Simulation summary

## Ta$_5$Nb$_4$ [Fmmm, orthorhombic]
r²SCAN results
a: 4.668 Å
lattice parameter b: 9.920 Å
lattice constant c: 14.02 Å
mass density: 13.05 g/cm^3
mean nearest-neighbour (NN) spacing: 2.844 Å
mean bond length at the Ta site for 8-fold coordination: 2.866 Å